First-principles data

Calculations on La2MgNi3Sn4 [P-4m2] with DFT (r2SCAN) yield an optical dielectric constant (real part, 633 nm) of 3.1 and an optical dielectric constant (imaginary part, 633 nm) of 15. With DFT (r2SCAN), we obtain for MgNiIn5 [P4/mmm] an optical dielectric constant (real part, 633 nm) of -24 and an optical dielectric constant (imaginary part, 633 nm) of 26. Calculations on SmCu2Sn2 [P4/nmm] with DFT (r2SCAN) yield an optical dielectric constant (real part, 633 nm) of 1.7 and an optical dielectric constant (imaginary part, 633 nm) of 23. With DFT (r2SCAN), we obtain for BaYGa2 [P4/mmm] an optical dielectric constant (real part, 633 nm) of -2.5 and an optical dielectric constant (imaginary part, 633 nm) of 25. Calculations on LaAgZn [Imm2] with DFT (r2SCAN) yield an optical dielectric constant (real part, 633 nm) of -10 and an optical dielectric constant (imaginary part, 633 nm) of 15. With DFT (r2SCAN), we obtain for Tb2Mn3Cu9P7 [P-6] an optical dielectric constant (real part, 633 nm) of 10 and an optical dielectric constant (imaginary part, 633 nm) of 21. Calculations on AgAlSbS4 [Imma] with DFT (r2SCAN) yield an optical dielectric constant (real part, 633 nm) of 8.0 and an optical dielectric constant (imaginary part, 633 nm) of 1.5. Calculations on Fe3Si [Pm-3m] with DFT (r2SCAN) yield an optical dielectric constant (real part, 633 nm) of -5.7 and an optical dielectric constant (imaginary part, 633 nm) of 32.